First-principles data

| Compound | System | Functional | Remark | Mean net Bader charge on the cations of cation layer 7 [e] | Mean net Bader charge on the cations of cation layer 8 [e] |
|---|---|---|---|---|---|
| zero-bias (short-circuit) wurtzite GaN(0001) capacitor with two NiO2-terminated LaNiO3(001) contacts | 8 cation planes thick, cubic perovskite LaNiO3 strained to fit the film, single domain, planes counted from the interface that the polarization points away from | r2SCAN+rVV10 | not checked against measurements; an electrode reconstructed; an interface reacted | 1.62 | 1.65 |